Compound & Space group & System & Theory & Result \\
\hline
Ga2Au3Ba & No. 191 & neutral gallium-on-barium antisite defect (Ga_Ba), 36 atoms per supercell & GGA-PBEsol & electronic density of states near the Fermi level (within about 0.4 eV) 0.395 states/eV per atom \\
Sn2Co & No. 140 & substitutional niobium on the tin site (Nb_Sn), with 25% niobium & HSEsol & electronic density of states near the Fermi level (within about 0.4 eV) 0.417 states/eV per atom \\
Zr3PdCu2Al3 & P-62m & - & HSE & electronic density of states near the Fermi level (within about 0.4 eV) 0.413 states/eV per atom \\
Cu3Mg2P & No. 194 & substitutional carbon on the phosphorus site (C_P), 1 of 6 replaced & HISS & electronic density of states near the Fermi level (within about 0.4 eV) 0.139 states/eV per atom \\
PdTi5Sb2 & No. 140 & - & SG4 & electronic density of states near the Fermi level (within about 0.4 eV) 1.231 states/eV per atom \\
Ti3Ta4SiC4 & P3m1 & Mo substituting for Ta (site 1 of 4), 1 in 16 & r²SCAN & electronic density of states near the Fermi level (within about 0.4 eV) 0.445 states/eV per atom \\
CuPt7 & No. 225 & substitutional cadmium on the copper site (Cd_Cu), 1 of 4 replaced & WC & electronic density of states near the Fermi level (within about 0.4 eV) 1.128 states/eV per atom \\
A-site-ordered perovskite V4Pd3CaO12 & - & substitutional molybdenum on the vanadium site (Mo_V), 1 of 8 replaced & r²SCAN & electronic density of states near the Fermi level (within about 0.4 eV) 0.370 states/eV per atom; degree of spin polarisation around EF 82.03 %; total spin magnetic moment of the cell 9 μ_B; highest spin moment of any atom 1.081 μ_B \\